Computed values

1. gaseous Nb(O)Et3⁻, doublet, anion of: triethyloxoniobium: ωB97X-D3(BJ) largest C–Nb–O bond angle 118 deg